{"formula": "*CHNH → *CH + *NH on the Si-terminated (112) facet of tetragonal-phase MoSi2", "xc": "r2SCAN+rVV10//rev-vdW-DF2", "remark": "not checked against measurements; the surface itself rearranges", "reaction energy (each species adsorbed separately) [eV]": -1.40}